Computed values

At the r2SCAN on r2SCAN+rVV10 geometries level, a surface Al atom (bonded to 3 O, and to I of the adsorbate; 0.6 Å above the adsorbate-free surface's top heavy atom; one of 2 alike) beside reacted SiH2I2 (split into SiH (on O), H (on Al) and 2 × I (on Al)) on bare α-Al2O3(0001) (coverage 0.73 per nm²) (remark: other products may be lower) shows a Bader charge of Al (ground state) of 2.42 e and a Bader charge of Al (with the core hole, counting its charge) of 2.57 e.